DFT results

Within DD-r²SCAN + one-dimensional multiphonon theory with HSE06 coupling, a pair made of a substitutional nitrogen atom and a substitutional boron atom in diamond-cubic germanium (Fd-3m) (net spin 0 μB at charge 0 and 1 μB at charge -1) (remark: the pair isn't bound at some charges; from an extrapolated curve; other routes probably dominate; such values missed their lab check badly, and real capture can be far faster) is found to have a direct multiphonon hole capture cross-section at 300 K, charge state -1 of 1.8e-18 cm². Within DD-r²SCAN + one-dimensional multiphonon theory with HSE06 coupling, platinum on the titanium site in rutile (titanium(IV) oxide) (net spin 1 μB at charge -1 and 0 μB at charge -2) (remark: the spin is unsure; depends on the cell's size; such values missed their lab check badly, and real capture can be far faster) is found to have a direct NMP electron capture cross section, 300 K, charge state -1 of 1.3e-16 cm². Rhenium on the indium site in bixbyite diindium trioxide (Ia-3) (on the In site with 6 O neighbours at a mean 2.19 Å, net spin 1 μB at charge +3 and 2 μB at charge +2) was studied in DD-r²SCAN + one-dimensional multiphonon theory with HSE06 coupling (remark: from an extrapolated curve; such values missed their lab check badly, and real capture can be far faster), where its direct NMP electron capture cross section, 300 K, charge state +3 equals 5.9e-15 cm². Carbon on the lanthanum site in hexagonal lanthanum sesquioxide (P-3m1) (net spin 3 μB at charge +4 and 2 μB at charge +3, in a metastable form at charge +3) was studied in HISS + one-dimensional multiphonon theory with HSE06 coupling (remark: it has rearranged away from the named sites; the same atoms are lower as another defect; the spin is unsure; the host also self-traps holes; the repulsion is overstated; such values missed their lab check badly, and real capture can be far faster), where its direct multiphonon hole capture cross-section at 300 K, charge state +3 equals 6e-20 cm². A pair made of lanthanum on the hafnium site and carbon on the oxygen site in baddeleyite-type hafnium(IV) oxide (on the O site with 3 Hf neighbours at a mean 2.08 Å, net spin 1 μB at charge +2 and 2 μB at charge +1, in a metastable form at charge +2) was studied in HSE06 + one-dimensional multiphonon theory (remark: it has rearranged away from the named sites; one charge is never the lowest (negative U); the host also self-traps holes; from an extrapolated curve; other routes probably dominate; such values missed their lab check badly, and real capture can be far faster), where its direct multiphonon hole capture cross-section at 300 K, charge state +1 equals 1.5e-22 cm², its direct multiphonon hole capture cross-section at 150 K, charge state +1 equals 5.6e-24 cm², its direct multiphonon hole capture cross-section at 450 K, charge state +1 equals 1.2e-21 cm², its direct multiphonon rate coefficient for hole capture at T = 300 K into the defect with initial charge q = +1 equals 1e-15 cm³/s and its local Arrhenius activation energy of the cross-section for capturing a hole at charge +1, near 300 K equals 0.13 eV. A pair made of a silicon antisite on the carbon site and magnesium on the silicon site in 4H-carborundum (P6₃mc) (on the hexagonal site of Si and the quasi-cubic site of C, net spin 1 μB at charge +1 and 0 μB at charge 0, in a metastable form at charge 0) was studied in r²SCAN + one-dimensional multiphonon theory with HSE06 coupling (remark: it has rearranged away from the named sites; one charge is never the lowest (negative U); near or past the s-wave limit, so it only shows fast capture; depends on where the coupling is taken; such values missed their lab check badly, and real capture can be far faster), where its direct multiphonon hole capture cross-section at 300 K, charge state 0 equals 9.1e-14 cm². Within HISS + one-dimensional multiphonon theory with HSE06 coupling, silver on the silicon site in zincblende Si₀.₅Ge₀.₅ (an ordered alloy, net spin 2 μB at charge -1 and 1 μB at charge -2) (remark: the spin is unsure; from an extrapolated curve; such values missed their lab check badly, and real capture can be far faster) is found to have a direct NMP electron capture cross section, 300 K, charge state -1 of 1.7e-18 cm². Within HISS + one-dimensional multiphonon theory with HSE06 coupling, arsenic on the indium site in zincblende indium monophosphide (F-43m) (net spin 1 μB at charge +1 and 0 μB at charge 0) (remark: from an extrapolated curve; such values missed their lab check badly, and real capture can be far faster) is found to have a direct NMP electron capture cross section, 300 K, charge state +1 of 1.9e-15 cm². A pair made of an oxygen interstitial and hafnium on the indium site in indium gallium zinc oxide (InGaZnO₄) (P2/m) (with its cations ordered, on the In site with 6 O neighbours at a mean 2.19 Å, net spin 1 μB at charge 0 and 0 μB at charge -1) was studied in HISS + one-dimensional multiphonon theory with HSE06 coupling (remark: one charge is never the lowest (negative U); other routes probably dominate; such values missed their lab check badly, and real capture can be far faster), where its direct NMP electron capture cross section, 300 K, charge state 0 equals 2.3e-18 cm² and its direct multiphonon hole capture cross-section at 300 K, charge state -1 equals 4e-19 cm². S on As's site next to a vacancy of As in zinc-blende GaAs (F-43m) (net spin 1 μB at charge +1 and 0 μB at charge 0) was studied in HISS + one-dimensional multiphonon theory with HSE06 coupling (remark: one charge is never the lowest (negative U); one vibration describes it poorly; from an extrapolated curve; such values missed their lab check badly, and real capture can be far faster), where its direct multiphonon hole capture cross-section at 300 K, charge state 0 equals 7.6e-15 cm². A pair made of a silicon antisite on the nitrogen site and magnesium on the silicon site in β-trisilicon tetranitride (P6₃/m) (on the N site with 3 Si neighbours at a mean 1.74 Å, net spin 0 μB at charge -1 and 1 μB at charge -2, in a metastable form at charge -1) was studied in DD-r²SCAN + one-dimensional multiphonon theory with HSE06 coupling (remark: depends on where the coupling is taken; such values missed their lab check badly, and real capture can be far faster), where its direct NMP electron capture cross section, 300 K, charge state -1 equals 2.7e-20 cm². Within r²SCAN + one-dimensional multiphonon theory with HSE06 coupling, carbon on the oxygen site in ordered Hf₀.₅Zr₀.₅O₂ (Pc) (on the O site with 2 Hf + 2 Zr neighbours at a mean 2.19 Å, net spin 1 μB at charge +3 and 0 μB at charge +2) (remark: it has rearranged away from the named sites; the host also self-traps holes; such values missed their lab check badly, and real capture can be far faster) is found to have a direct multiphonon hole capture cross-section at 300 K, charge state +2 of 1.6e-20 cm². Within r²SCAN + one-dimensional multiphonon theory with HSE06 coupling, a pair made of an interstitial lithium atom and a substitutional platinum atom in diamond cubic elemental silicon (Fd-3m) (net spin 1 μB at charge 0 and 2 μB at charge -1) (remark: the spin is unsure; the carrier changes its orbital on the way; such values missed their lab check badly, and real capture can be far faster) is found to have a direct NMP electron capture cross section, 300 K, charge state 0 of 8.1e-16 cm². A pair made of an interstitial hydrogen atom and carbon on the oxygen site in monoclinic gallium sesquioxide (on the O site with 3 Ga neighbours at a mean 1.91 Å, net spin 0 μB at charge +3 and 1 μB at charge +2, in a metastable form at charge +3) was studied in DD-r²SCAN + one-dimensional multiphonon theory with HSE06 coupling (remark: it has rearranged away from the named sites; one charge is never the lowest (negative U); the host also self-traps holes; the repulsion is overstated; such values missed their lab check badly, and real capture can be far faster), where its direct multiphonon hole capture cross-section at 300 K, charge state +2 equals 2.5e-24 cm². Iron on the silicon site in sinoite (disilicon dinitride oxide) (net spin 3 μB at charge +1 and 4 μB at charge 0) was studied in r²SCAN + one-dimensional multiphonon theory with HSE06 coupling (remark: the spin is unsure; from an extrapolated curve; such values missed their lab check badly, and real capture can be far faster), where its direct multiphonon hole capture cross-section at 300 K, charge state 0 equals 1.8e-15 cm². Within HISS + one-dimensional multiphonon theory with HSE06 coupling, molybdenum on the aluminum site in corundum (aluminum(III) oxide) (net spin 1 μB at charge +2 and 2 μB at charge +1) (remark: from an extrapolated curve; depends on where the coupling is taken; such values missed their lab check badly, and real capture can be far faster) is found to have a direct multiphonon hole capture cross-section at 300 K, charge state +1 of 6e-22 cm². Sn on Y's site in cubic Y2O3 (Ia-3) (on the Y site with 6 O neighbours at a mean 2.28 Å, net spin 0 μB at charge +1 and 1 μB at charge 0) was studied in r²SCAN + one-dimensional multiphonon theory with HSE06 coupling (remark: one charge is never the lowest (negative U); from an extrapolated curve; near or past the s-wave limit, so it only shows fast capture; such values missed their lab check badly, and real capture can be far faster), where its direct NMP electron capture cross section, 300 K, charge state +1 equals 3.9e-12 cm². Within HSE06 + one-dimensional multiphonon theory, nitrogen on the oxygen site in periclase (magnesium monoxide) (net spin 2 μB at charge +1 and 1 μB at charge 0) (remark: the carrier changes its orbital on the way; such values missed their lab check badly, and real capture can be far faster) is found to have a direct multiphonon hole capture cross-section at 300 K, charge state 0 of 1.2e-14 cm², a direct multiphonon hole capture cross-section at 150 K, charge state 0 of 1.8e-14 cm², a direct multiphonon hole capture cross-section at 450 K, charge state 0 of 9.3e-15 cm², a direct multiphonon rate coefficient for hole capture at T = 300 K into the defect with initial charge q = 0 of 9.6e-08 cm³/s and a local Arrhenius activation energy of the cross-section for capturing a hole at charge 0, near 300 K of -0.02 eV. Within DD-r²SCAN + one-dimensional multiphonon theory with HSE06 coupling, Tc on Zn's site in wurtzite ZnO (P63mc) (net spin 2 μB at charge +3 and 1 μB at charge +2) (remark: the spin is unsure; from an extrapolated curve; other routes probably dominate; depends on where the coupling is taken; such values missed their lab check badly, and real capture can be far faster) is found to have a direct NMP electron capture cross section, 300 K, charge state +3 of 9.2e-18 cm². A pair made of a vacant aluminum site and carbon on the nitrogen site in wurtzite aluminium nitride (net spin 0 μB at charge +2 and 1 μB at charge +1) was studied in HSE06 + one-dimensional multiphonon theory (remark: it has rearranged away from the named sites; the same atoms are lower as another defect; one charge is never the lowest (negative U); an unsure charge correction; such values missed their lab check badly, and real capture can be far faster), where its direct multiphonon hole capture cross-section at 300 K, charge state +1 equals 1.5e-23 cm², its direct multiphonon hole capture cross-section at 150 K, charge state +1 equals 1.2e-24 cm², its direct multiphonon hole capture cross-section at 450 K, charge state +1 equals 9.3e-23 cm², its direct multiphonon rate coefficient for hole capture at T = 300 K into the defect with initial charge q = +1 equals 1.4e-16 cm³/s and its local Arrhenius activation energy of the cross-section for capturing a hole at charge +1, near 300 K equals 0.10 eV. An interstitial nitrogen atom in baddeleyite (zirconium(IV) oxide) (net spin 1 μB at charge -2 and 0 μB at charge -3) was studied in HISS + one-dimensional multiphonon theory with HSE06 coupling (remark: one charge is never the lowest (negative U); the carrier changes its orbital on the way; the host also self-traps holes; from an extrapolated curve; other routes probably dominate; such values missed their lab check badly, and real capture can be far faster), where its direct multiphonon hole capture cross-section at 300 K, charge state -3 equals 1.5e-19 cm². Within DD-r²SCAN + one-dimensional multiphonon theory with HSE06 coupling, chromium on the titanium site in antiferrodistortive strontium titanium trioxide (net spin 2 μB at charge 0 and 3 μB at charge -1) (remark: the carrier changes its orbital on the way; depends on the cell's size; may include a distortion of the host itself; such values missed their lab check badly, and real capture can be far faster) is found to have a direct NMP electron capture cross section, 300 K, charge state 0 of 1.9e-18 cm². Within DD-r²SCAN + one-dimensional multiphonon theory with HSE06 coupling, a pair made of an interstitial fluorine atom and nitrogen on the oxygen site in alpha-quartz silicon(IV) oxide (P3₂21) (net spin 1 μB at charge -1 and 0 μB at charge -2) (remark: it has rearranged away from the named sites; the pair isn't bound at some charges; one vibration describes it poorly; the repulsion is overstated; depends on where the coupling is taken; such values missed their lab check badly, and real capture can be far faster) is found to have a direct NMP electron capture cross section, 300 K, charge state -1 of 2.2e-23 cm². Within HISS + one-dimensional multiphonon theory with HSE06 coupling, a pair made of arsenic on the nitrogen site and arsenic on the nitrogen site in α-gallium mononitride (net spin 0 μB at charge +2 and 1 μB at charge +1) (remark: other routes probably dominate; such values missed their lab check badly, and real capture can be far faster) is found to have a direct NMP electron capture cross section, 300 K, charge state +2 of 1.4e-23 cm². Within DD-r²SCAN + one-dimensional multiphonon theory with HSE06 coupling, an interstitial hydrogen atom in wurtzite beryllium monoxide (net spin 0 μB at charge +1 and 1 μB at charge 0, in a metastable form at charge 0) (remark: one charge is never the lowest (negative U); the carrier changes its orbital on the way; from an extrapolated curve; near or past the s-wave limit, so it only shows fast capture; such values missed their lab check badly, and real capture can be far faster) is found to have a direct NMP electron capture cross section, 300 K, charge state +1 of 7.6e-13 cm².